DFT results

When orthorhombic NiCu5Al6 (010) [Cmmm] (film 12.3 angstroms in thickness) is calculated with EAM (force field), the surface energy is 1.2 J/m².
When tetragonal B5N4P (100) [I-4] (film 6.0 angstroms in thickness) is calculated with r2SCAN+D4, the surface energy is 3.1 J/m².
We ran PET-MAD-S 1.6 (machine-learned potential) on the (100) surface of RuIn3 [Pnma] (7.3 Å film) and found that its surface energy is 1.2 J/m².
When tetragonal Hf4ZrC5 (110) [I4/m] (film 10.3 angstroms in thickness) is calculated with PBEsol, the surface energy is 3.0 J/m².
We ran PBEsol on orthorhombic YMoN3 (010) [Ama2] (film 14.4 angstroms in thickness) and found that its surface energy is 1.0 J/m².
When the (001) surface of Mg2Au3Ag4 [C2/m] (8.1 Å film) is calculated with EAM (force field), the surface energy is 1.5 J/m².
We ran MACE-MPA-0 (machine-learned potential) on rhombohedral CoPt2Cu2 (10-11) [R-3m] (film 4.6 angstroms in thickness) and found that its surface energy is 1.7 J/m².
We ran HSE12s on tetragonal CaPt2GaSi (100) [P4/nmm] (film 8.3 angstroms in thickness) (remark: doubtful: it includes the strain energy of another functional's geometry) and found that its surface energy is 1.0 J/m².